Simulation summary

Q: What does rev-vdW-DF2 give for the band of the antisymmetric deformation of CH3 bonded to Si (6 modes per cell) at the reacting site after the step O-H* + SiMe3(NMe2) → O-SiMe3* + HNMe2 on Ge(100)-(2×1), with one OH and one H on each dimer, and every OH on the same side of the row (1.3 nm² cell) (remark: not checked against measurements; the product may have lower forms)?
A: The out-of-plane IR intensity per cell is 4.5 km/mol.

Q: What does r2SCAN+rVV10 give for an F atom (bonded to Ti of the surface; one of 3 alike) of reacted SF6 (split into F3S (on Si) and 3 × F (on Ti)) on TiSi2(001) (Strukturbericht C54, clean surface) (coverage 0.64 per nm²) (remark: the thin slab distorts; the surface is metastable, as it has a lower form; other products may be lower)?
A: The bond length between adsorbate F and surface Ti is 1.81 Å and the vertical offset Δz from the highest non-H atom of the pre-adsorption surface is 1.9 Å.

Q: What does r2SCAN-D4//ωB97X-D3(BJ) give for the gas-phase dissociative electron attachment e⁻ + TiF3(NMe2) → TiF3⁻ + NMe2 (remark: not checked against measurements)?
A: The thermochemical threshold Eth(0 K) is 2.42 eV.

Task: estimate the DFT (PBEsol) result for Rh on Al's site in Al (Fm-3m) (remark: this method missed its lab check).
Answer: one third of the trace of the isotropic elastic dipole tensor, Tr(P)/3 (positive if the defect expands the lattice) -4.8 eV

Q: What does ωB97X-D3(BJ) give for the homogeneous gas-phase protolytic reaction between In(CH3)3 and HCl producing In(CH3)2Cl and CH4?
A: The newly formed In–Cl bond distance in product 1 is 2.36 Å, the MBO(In–Cl) for the new bond in the first product is 0.92, the net atomic charge of In in the first product by Hirshfeld partitioning is 0.62 e, the H-C bond length in the second product (bond formed by the reaction) is 1.10 Å and the MBO of the newly formed H–C bond in product 2 is 1.00.

Task: estimate the optB88-vdW//rev-vdW-DF2 result for MoCl4(ads) → MoCl3(ads) + Cl(ads) on Mo(110) at a H precoverage of 5.3 nm⁻² (1.12 nm² cell) (remark: the same calculation in rev-vdW-DF2 missed its lab check on clean surfaces' barriers; it may split as it lands; the barrier may be too low, as DFT didn't follow the whole path).
Answer: energy barrier for the surface reaction from the adsorbed initial state 0.30 eV

Task: estimate the PBE0-D3(BJ) result for gaseous SnMe4.
Answer: μ 0.00 D, highest occupied molecular orbital eigenvalue, ε_HOMO -7.66 eV, calculated H-L gap 7.29 eV, ZPE 376.8 kJ mol⁻¹, absolute entropy at 298 K (standard state) 402 J/(mol K) and harmonic vibrational frequency of the most intense IR band 778 1/cm

Task: estimate the ωB97X-D3(BJ) result for gaseous NiCl2(thf)⁻ (doublet, anion of: dichloro(tetrahydrofuran)nickel).
Answer: center–ligand internuclear distance R(Ni–Cl) 2.229 Å, Ni–O separation 2.227 Å, Cl–Ni–Cl angle 158 degrees and Cl–Ni–O interatomic angle 101 degrees

Task: estimate the hybrid DFT (HSE06) result for platinum at the silicon position (Pt(Si)) in β-silicon nitride (P6_3/m, hexagonal) (charge -1, spin 1/2, about C1 symmetry, nucleus: Si with 4 N at 1.66 to 1.74 Å, 3.11 Å from the atom with the most spin) (remark: the isotropic part lacks core polarization).
Answer: smallest-magnitude principal value of the ²⁹Si hyperfine tensor -4.55 MHz, ²⁹Si hyperfine parameter A2 (principal values ordered by magnitude) -5.04 MHz and largest-magnitude principal value of the ²⁹Si hyperfine tensor -7.52 MHz

Q: What does r2SCAN+rVV10 give for HfO2 in the tetragonal P42/nmc phase with 6.25% titanium substitution on the cation sublattice (clamped to the polar phase's (001) plane at 0% biaxial strain, in its own lowest orientation, one quasi-random Hf30Ti2O64 cell) (remark: not checked against measurements; the tetragonal cell is distorted, and is tetragonal only on average)?
A: The ε∞ (mean) is 4.80.

Q: What does RPBE//rev-vdW-DF2 give for the reaction Ru(cymene)(chd)* → Ru(cyclo[C(CH(CH3)2)CHCHC(CH2)CHCH])(chd)* + H* on Ru(0001) (chd: 1,3-cyclohexadiene, cymene: p-cymene)?
A: The transition-state level on the energy profile, with the gas-phase reactant as zero is 1.45 eV.

Q: What does DD-RSH-CAM give for interstitial Al in 3R-MoS2 (R3m) (remark: a lower state may be missing; this method missed its lab check)?
A: The lowest charge state that is stable is 0.00 e.

Task: estimate the RPBE result for magnesium oxide (MgO) (Fm-3m, cubic) (in tension along [110], other stresses relaxed).
Answer: true tensile stress at 15% strain 23.7 GPa

Task: estimate the PBE0-D3(BJ)/SMD//B3LYP-D4 result for the aqueous cleavage of the Si-O bond of Si(CH3)3-OSi(OH)3 (a cluster model of a silylated oxide or low-k film) by NH3 (3 further explicit waters, etchant at 1 mol/L, direct path with no adduct) (remark: this method missed its lab check).
Answer: ΔGRC relative to isolated reactants (T = 25 °C) 21.1 kJ mol⁻¹, Gibbs free energy of the transition state (Si–N formation, Si–O cleavage) relative to the separated reactants at 25 °C 107.6 kJ mol⁻¹ and ΔG of the product complex vs. separated reactants (25 °C) 70.0 kJ mol⁻¹

Task: estimate the ωB97M-V//ωB97X-D3(BJ) result for the electron-induced loss of a singly charged hydrogen cation from gas-phase SnH3(OH) leaving neutral SnH2(OH) and 2 free electrons (remark: not checked against measurements).
Answer: thermochemical threshold Eth(0 K) 16.59 eV

Q: What does HSE06 on r2SCAN geometries give for an O atom (neighbours In at 2.12 Å (which has 5 O), In at 2.16 Å (5 O), In at 2.20 Å (4 O), In at 2.30 Å (6 O); 2.41 Å from the defect) at an O vacancy (charge +1; the missing O was bonded to 3 In and 1 Zn; nearest metals In at 1.8 Å, In at 2.2 Å, Zn at 2.2 Å, In at 2.8 Å and In at 3.6 Å) in amorphous In-Zn oxide (In:Zn = 2:1) (remark: a learned potential made the glass; it may ionize in a larger cell; this form is never the stable one in HSE06)?
A: The s contribution to the local spin moment in the PAW sphere is 0.008 electrons and the p-projected spin density integrated over the atomic PAW sphere is 0.045 electrons.

Q: What does DD-r2SCAN give for the silicon-vacancy pair (Si(Zn)–V(Zn)) in zinc oxide (ZnO) (in its lowest form at each charge) (remark: not checked against measurements)?
A: The relaxation volume (charge state +1, electron reservoir at the VBM) is 0.0 Å3, the relaxation volume ΔV_rel of the +1 charge state, Fermi energy at the conduction band edge is 2.5 Å3, the biaxial strain coefficient of the formation energy ((001) plane, tensile strain positive) in charge state +1, Fermi energy at the valence-band maximum is -33 meV/%, the rate of change of the formation energy with uniaxial-stress tensile strain along [100], q = +1, Fermi energy at the valence band edge, lowest value over orientations is -34 meV/% and the maximum strain derivative of the defect formation energy over orientations, uniaxial tension along [100], charge state +1, Fermi level at the VBM is 13 meV/%.

Task: estimate the transition-state theory on optB88-vdW//r2SCAN+rVV10 result for the reaction C2H3O2* + NH3 → AcOH + NH2* at a full inhibitor layer of acetic acid (bound by AcOH → C2H3O2* + ½ H2; 6.7 per nm²) on bare Cu(111) slab (1.48 nm² cell, gas at 10 Pa) (remark: r2SCAN+rVV10 missed its lab check on layers' densities and losses; includes a rearrangement of the surface; other bonds change too).
Answer: Arrhenius activation energy at 250 °C, relative to the adsorbed state 0.62 eV and lg(k/s⁻¹) for the reaction starting from the adsorbed state, 250 °C 6.7

Q: What does rev-vdW-DF2//r2SCAN+rVV10 give for butanethiol adsorbed on a-InGaZnO4 slab with 6.9 surface OH per nm² (1.16 nm² cell) (remark: not checked against measurements; one patch of a glass that a learned potential made; the slab has a lower form)?
A: The adsorption energy of the intact molecule, negative when bound is -0.83 eV.

Q: What does r2SCAN+rVV10 give for a substrate-free Hf0.5Zr0.5O2 film with a thickness of 12 cation layers, cut parallel to the (011) plane of the polar Pca21 crystal (polar axis c, Hf and Zr in alternate planes, with 1 × (OH⁻ added on the positive face and H⁺ added on the negative face) per 37 Å² cell) (remark: not checked against measurements)?
A: The separation of cation layers 1 and 2 (layer 1 at the face with positive polarization charge) is 1.387 Å, the separation of cation layers 2 and 3 (layer 1 at the face with positive polarization charge) is 1.977 Å, the separation of cation layers 3 and 4 (layer 1 at the face with positive polarization charge) is 1.727 Å, the separation of cation layers 4 and 5 (layer 1 at the face with positive polarization charge) is 1.826 Å, the separation of cation layers 5 and 6 (layer 1 at the face with positive polarization charge) is 1.760 Å and the separation of cation layers 6 and 7 (layer 1 at the face with positive polarization charge) is 1.802 Å.

Q: What does r2SCAN on r2SCAN+rVV10 geometries give for a C atom (in a molecule with no bond to the surface; bonded to 3 H and N; one of 8 alike) of intact adsorbed Zr(NMe2)4 on amorphous SiO2 with 4.1 Si-CH3 groups/nm² (coverage 0.69 per nm²) (remark: one small patch, and a learned potential made the glass)?
A: The ground-state partial charge on C from Bader analysis is 0.42 e, the Bader charge of C with the core hole (hole charge included) is -0.74 e, the change in adsorbate Bader electron population from the ground state to the core-hole state (overestimates electron transfer) is 0.03 and the full span of initial-state C 1s XPS shifts within the set of like atoms (highest − lowest) is 0.31 eV.

Q: What does scalar-relativistic CCSD(T) give for an isolated pair of neutral Y and Hf atoms (lowest electronic state found, relative to the separate atoms) (remark: not checked against measurements; lacks spin-orbit coupling, which matters here)?
A: The energy relative to the separated atoms at R = 1.8 Å is 5.817 eV and the energy relative to the separated atoms at R = 2.4 Å is -1.062 eV.

Task: estimate the harmonic transition-state theory on optB88-vdW//rev-vdW-DF2 result for the surface reaction CH3NH2_ads → CH3_ads + NH2_ads on RuAl(100), Al termination (remark: the same calculation in rev-vdW-DF2 missed its lab check on barriers).
Answer: log10 of the backward rate constant in site⁻¹ s⁻¹ at 300 °C and unit coverages -11.1 and log10 of the reactive sticking coefficient at 300 °C -7.7

Q: What does r2SCAN+rVV10//rev-vdW-DF2 give for the surface reaction Al(CH3CH(CH3)O)I2(ads) → AlI2(ads) + CH3CH(CH3)O(ads) on the Al termination of Al3Ti(110) (remark: the same calculation in rev-vdW-DF2 missed its lab check)?
A: The energy barrier for the surface reaction from the adsorbed initial state is 0.90 eV and the transition-state level on the energy profile, with the gas-phase reactant as zero is -2.16 eV.